Computed values

the study of adsorption in HSE06 (starting from r2SCAN's structures) gives the Hf4C2O (100) surface (C2/m) a ΔE_H* (HSE06) of -1.50 eV.